First-principles data

| Formula | Symmetry | System | Method | Surface energy [J/m²] |
|---|---|---|---|---|
| CaY2ReIrH12 | R3m | (11-20) surface | r²SCAN | 0.90 |